Computed values

With HSE06, we obtain for ordered Cd₀.₂₅Mg₀.₇₅O [R3̄m, No. 166] an atomic volume of 10.2 A^3/atom.
Calculations on Ti₂Pd₂NiCuZn₂ [P4̄m2, No. 115] with PBEsol yield an atomic volume of 13.6 A^3/atom.